Computed values

## OH-terminated α-cristobalite SiO₂(101) bearing 4.9 single Si–OH groups per square nanometer, O atom (in C6H17N2OZr; bonded to H and Zr; accepting an H bond from O) of the adsorbed product of the step O-Zr(NEtMe)3* + H2O → O-Zr(NEtMe)2(OH)* + HNEtMe (earlier: Zr(NEtMe)4 binds at O-H and loses NEtMe as HNEtMe), 0.61 nm⁻² coverage
r2SCAN on r2SCAN+rVV10 geometries results
remark: the product may have lower forms
Bader charge on O in the ground state: -1.30 e
net Bader charge of the core-ionized oxygen atom, core-hole charge included: -0.79 e
adsorbate Bader electron gain in the core-hole state (overstates charge transfer): 0.13